DFT results

HSE predicts that Zr on Si's site in HfSiO4 (I41/amd) (remark: this charge state isn't settled) has a distance from the Zr atom to its nearest neighbour, O (charge +4) of 1.89 Å, a displacement of the Zr atom from the lattice site (charge +4) of 1.75 Å, a distance from the Zr atom to its nearest neighbour, O (charge +3) of 1.90 Å, a displacement of the Zr atom from the lattice site (charge +3) of 1.37 Å, a distance from the Zr atom to its nearest neighbour, O (charge 0) of 1.88 Å and a displacement of the Zr atom from the lattice site (charge 0) of 0.00 Å.
LAK ΔSCF on r2SCAN geometries gives an In atom (neighbours O at 2.12, 2.17, 2.19, 2.20, 2.22 and 2.36 Å; nearest metal Zn at 3.02 Å) in amorphous ternary oxide containing indium and zinc in a mole ratio of 1 to 1 (defect-free, melt-quenched sample 6) (remark: not checked against measurements; a learned potential made the glass) a core-level In 3d binding-energy shift (relative to its element's mean in the defect-free film) of -0.05 eV.
HSE gives monoclinic (P21/c) HfO2 with Eu on 18.8% of the cation sites and compensating vacancies on 4.69% of the O sites (stress-free, one quasi-random Hf26Eu6O61 cell) (remark: not checked against measurements) a mean optical permittivity of 4.14.
r2SCAN on HSE06 geometries predicts that a nearest-neighbor C_O–La_Zr pair in monoclinic ZrO2 (charge 0, spin 1/2, on the O site with 4 Zr at a mean 2.21 Å, about C1 symmetry, nucleus: O with 4 Zr at 2.20 to 2.24 Å, 2.72 Å from the atom with the most spin) (remark: in a test radical the isotropic part was over 25% off the all-electron value) has an isotropic ¹⁷O hyperfine coupling a of -5.35 MHz and an axial ¹⁷O hyperfine coupling b (A∥ = a + 2b) of -2.37 MHz.
r²SCAN gives hexagonal ZnO (P63mc, no. 186) (wurtzite-type, stretched along [10-11] with transverse and shear stresses relaxed to zero) a distance between the Zn-O neighbours that the load stretches most (at 12.5% tensile strain) of 2.034 Å, a distance between the Zn-O neighbours that the load stretches most (at 15% tensile strain) of 2.062 Å, a distance between the Zn-O neighbours that the load stretches most (at 17.5% tensile strain) of 2.094 Å, a distance between the Zn-O neighbours that the load stretches most (at 18.8% tensile strain) of 2.112 Å, a distance between the Zn-O neighbours that the load stretches most (at 20% tensile strain) of 2.131 Å and a distance between the Zn-O neighbours that the load stretches most (at 20.6% tensile strain) of 2.139 Å.
transition-state theory on RPBE with PBEsol's prefactor gives a single Au atom adsorbed at the B step edge (triangular microfacet) of Pt(111) (remark: the same calculation in r2SCAN+rVV10 missed its lab check on barriers; the program warned about an electronic state) a rate per path of hopping along the step's foot (25 °C) of 4.6e+06 s⁻¹, a rate per path of hopping along the step's foot (100 °C) of 6e+07 s⁻¹, a rate per path of hopping along the step's foot (250 °C) of 1.1e+09 s⁻¹ and a rate per path of hopping along the step's foot (400 °C) of 5.6e+09 s⁻¹.
transition-state theory with Eckart tunneling on PW6B95-D3(BJ)//ωB97X-D3(BJ) predicts that the gas-phase addition of BCl3 to Nb((CH3)3CN)(N(CH3)2)3 giving Nb(BCl2NC(CH3)3)(N(CH3)2)3Cl (remark: not checked against measurements; overstated, as the saddle lies below the reactants; may be far slower at low pressure) has a log10 of the rate constant in cm³ molecule⁻¹ s⁻¹ (100 °C, high-pressure limit) of -15.2, a log10 of the rate constant in cm³ molecule⁻¹ s⁻¹ (200 °C, high-pressure limit) of -15.3, a log10 of the rate constant in cm³ molecule⁻¹ s⁻¹ (300 °C, high-pressure limit) of -15.3 and a log10 of the rate constant in cm³ molecule⁻¹ s⁻¹ (400 °C, high-pressure limit) of -15.3.
r2SCAN+rVV10 on rescaled rev-vdW-DF2 geometries gives substitutional Hf on a top-layer site of the ferromagnetic Ni(100) surface (remark: the same calculation in rev-vdW-DF2 missed its lab check on pure metals) a substitution energy (Hf taken from solid Hf, Ni returned to ferromagnetic solid Ni) of -1.72 eV and a segregation energy (from the like site 5.2 Å deep, negative if this site is favored) of -0.84 eV.
RPBE-D3//r2SCAN+rVV10 gives HBr adsorption on GaN(0001) with F coverage of three quarters relative to the top Ga atoms (coverage 0.95 per nm², reacted: split into Br (on Ga) and H (on F), 1 Br-H bond opened) (remark: not checked against measurements; the slab has an unscreened polarization field) a reactive adsorption energy from the gas (negative if exothermic) of -1.48 eV.
HSE06 ΔSCF gives an added N atom (bonded to 3 Ge at 1.89 to 2.00 Å; 1.1 Å into the Ge from the interface) at a Ge dangling bond (backed by three Ge) with N in place of the Ge (charge -1; spin moment 1 μB; 1.1 Å into the Ge from the interface) in a stack of Al2O3 on Ge(001) (remark: atoms' shifts narrowly missed their lab check; one small model of the interface; the mean of any spin-split line) a core-level N 1s binding energy (from the valence band maximum of Ge, calibrated to one measured line) of 396.34 eV.
r²SCAN gives an O atom (bonded to 2 In and 1 Ga; 2.68 Å from the defect) at interstitial H (charge -1; as H on metal; nearest metals Ga at 1.5 Å, Ga at 1.7 Å, Ga at 2.9 Å, In at 3.0 Å and In at 3.3 Å) in amorphous ternary oxide containing indium and gallium in a mole ratio of 1 to 1 (remark: such values missed their lab check; a learned potential made the glass; usually not the lowest form at this charge) a quadrupole coupling C_Q of ¹⁷O of 4.18 MHz and a field-gradient asymmetry η of 0.60.
HSE06 on r2SCAN+rVV10 geometries gives wurtzite GaN with Mg on 8.33% of the cation sites and Hf on 8.33% of the cation sites ((0001) film at -2% biaxial strain, one quasi-random Ga40Mg4Hf4N48 cell, uniform polarization reversal through the layered hexagonal structure) (remark: not checked against measurements) a switching barrier of 548.1 meV per formula unit.
r²SCAN gives iodine trapped by the nitrogen vacancy in hexagonal TaN (P-62m, no. 189) (I coordinated by 5 Ta and 6 N) a vibrational energy ħω of I in the fixed host (lowest of three modes) of 29 meV, a vibrational energy ħω of I in the fixed host (middle of three modes) of 32 meV and a vibrational energy ħω of I in the fixed host (highest of three modes) of 36 meV.
r2SCAN+rVV10 gives one Kr atom on free-standing monolayer h-BN with a triangular 16-atom hole (ten B and six N) whose 12 rim atoms are replaced by O (weakly bound in the physisorption well above the upper face, relaxed defect asymmetric between its faces) a height above the sheet's mid-plane of 2.55 Å, a lateral distance from the defect's centre of 3.00 Å, a Bader charge of Kr of 0.00 e, a shortest distance from the guest Kr to the sheet's O of 3.55 Å, a shortest distance from the guest Kr to the sheet's B of 3.82 Å and a largest displacement of an atom of the sheet of 0.07 Å.
r2SCAN+rVV10 on rescaled PBEsol geometries gives a step kink (close-packed steps, A/B alternating) on the (0001) surface of hexagonal Ru (P63/mmc, no. 194) (unreconstructed, from vicinal (-1 4 -3 25), kink spacing 9.4 Å, terrace width 8.3 Å, averaged over A and B steps) (remark: this method missed its lab check) a mean distance between thermal kinks (estimated at 25 °C for independent kinks) of 36000 nm.
HISS predicts that Si on N's site near the interface of Si3N4 on the polar faces of GaN (3.9 Å into the GaN from interface 1, the Ga face, (0001), of GaN against Si3N4) (remark: one site in one model; includes a wider rearrangement of the stack; the same calculation in HSE06 missed its lab check) has a transition level above valence band of GaN (+3/+2) of 2.69 eV and a transition level above valence band of GaN (+2/-1) of 2.63 eV.
r2SCAN on r2SCAN+rVV10 geometries predicts that a surface O atom (bonded to H and Si, and to Zr of the adsorbate; level with the adsorbate-free surface's top heavy atom) beside the adsorbed product of the step O-Zr(NEtMe)3* + O3 → O-Zr(NEtMe)2(NMeCHMe-OOOH)* (earlier: Zr(NEtMe)4 binds at O-H and loses NEtMe as HNEtMe) on α-cristobalite SiO2(101) surface with 4.9 single silanol groups per nm² (surface coverage 0.61 nm⁻²) (remark: the product may have lower forms) has a Bader charge of O (ground state) of -1.48 e and a Bader charge of O (with the core hole, counting its charge) of -0.90 e.
r²SCAN gives C trapped at a vacancy of Ni in NiSi (Pnma) (C next to 4 Si and 1 Ni) (remark: not checked against measurements) a binding energy of interstitial C to the vacancy (positive if they attract, without zero-point energy) of 1.88 eV and a binding energy of interstitial C to the vacancy (positive if they attract, with zero-point energy) of 1.89 eV.
r2SCAN+rVV10 predicts that the reaction Zn-O + H2 → Zn-H + H-O of one molecule with one Zn-O bond in amorphous phase of Zn2SiO4 (one representative bond of length 1.87 Å between the attacked Zn (bound to 4 O) and the departing O (bound to 1 Si and 2 Zn, at 111° and 127° to the bond)) (remark: a learned potential made the glass; reducing the cations instead may be far more favourable) has a zero-point correction to the transition-state energy (relative to the free gas and the empty glass) of 0.12 eV and a zero-point correction to the reaction energy (from the free gas and the empty glass) of 0.22 eV.
PBE0-D3(BJ)/SMD//B3LYP-D4 predicts that OH⁻-induced Si–O bond scission in Si(CH3)F2–OSiH3 (low-k OSG cluster model) in aqueous solution (with 3 extra explicit water molecules and 1 M etchant, via an associative route) (remark: this method missed its lab check) has a Gibbs energy of the reactant complex relative to the separated reactants (25 °C) of 38.1 kJ/mol, a Gibbs energy of the first transition state relative to the separated reactants (Si-O forms and H transfer, 25 °C) of 41.8 kJ/mol, a Gibbs energy of the intermediate relative to the separated reactants (adduct, 25 °C) of -20.2 kJ/mol, a Gibbs energy of the second transition state relative to the separated reactants (Si-O breaks, 25 °C) of 23.1 kJ/mol and a Gibbs energy of the product complex relative to the separated reactants (25 °C) of -15.4 kJ/mol.
r2SCAN+rVV10 predicts that the reaction Si-CH3 + CH3OH → Si-OCH3 + CH4 of one molecule with one Si-CH3 bond in organosilicate glass (SiCOH) with one methyl group to each Si (modelled as Si22C22O33H66) (at one 1.86 Å bond picked as typical, with the attacked Si bonded to 2 O and 2 C, and the leaving C to 3 H and 1 Si at angles of 110°, 111° and 112° to the bond, with the molecule beside it, before it reacts) (remark: the glass is a bond-switching model) has a Bader charge of the attacked Si of 3.04 e, a Bader charge of the leaving C of -0.78 e, a Bader charge of the molecule's O of -1.20 e and a Bader charge of the transferred H of 0.63 e.
HSE gives a nearest-neighbor Al_C–C_i pair in diamond (C) (ground-state configuration in each charge state) a change in formation energy at a hydrostatic volume change of -1.5% (charge -2, Fermi level at the valence band top) of 912 meV, a change in formation energy at a hydrostatic volume change of +1.5% (charge -2, Fermi level at the valence band top) of -893 meV, a change in formation energy at -2% biaxial strain in the (001) plane in the most favourable orientation (charge -2, Fermi level at the valence band top) of 947 meV, a change in formation energy at +2% biaxial strain in the (001) plane in the most favourable orientation (charge -2, Fermi level at the valence band top) of -3031 meV, a change in formation energy at -1% strain under uniaxial stress along [110] in the most favourable orientation (charge -2, Fermi level at the valence band top) of 146 meV and a change in formation energy at +1% strain under uniaxial stress along [110] in the most favourable orientation (charge -2, Fermi level at the valence band top) of -836 meV.
DD-PBE0 on HSE06 geometries gives a nearest-neighbor Al_Zr–Ta_Hf pair in ordered Hf0.5Zr0.5O2 (Pc, no. 7) (polar orthorhombic phase, alternating Hf/Zr (001) layers, charge state +1, S = 1/2, approximately C1 symmetry) (remark: a lower, rearranged state exists) a net spin on all the Al atoms of -0.01 electrons, a net spin on all the Hf atoms of -0.01 electrons, a net spin on all the O atoms of 1.03 electrons, a net spin on all the Ta atoms of 0.00 electrons and a net spin on all the Zr atoms of -0.01 electrons.
r²SCAN predicts that sulfur-doped GaAlAs2 (P-4m2) containing 3.4×10²⁰ cm⁻³ of substitutional S_As (1.56% of that sublattice) (long-range-ordered alloy, regularly spaced neutral dopants, constrained to the pristine r2SCAN cell) (remark: the same calculation in HSE06 missed its lab check) has a change from spin-orbit coupling in the optical effective mass (undoped host with as many electrons in rigid bands) of 0.0 %.